1. Au4CdHgBr8 (#38), on the lattice of Ag4CdHgBr8: ωB97X calculated direct gap Eg,dir 6.664 eV, median photon energy of the optical transitions 12.21 eV
2. Cu2Bi (#194): r²SCAN calculated bandgap energy 0.00 eV
3. thortveitite-type indium disilicate, -4.5% biaxial strain in the (010) plane, other dimensions held: DD-RSH-CAM calculated direct gap Eg,dir 7.366 eV
4. Ba2SnTe3 (#15), -1.5% biaxial strain in the (001) plane: HSE06 lattice parameter along the a axis 15.08 Å, unit-cell parameter b 6.849 Å, lattice parameter c 9.767 Å, volumetric mass density 5.392 g cm⁻³, average nearest-neighbour interatomic distance 3.226 Å, smallest first-neighbour distance of barium 3.429 Å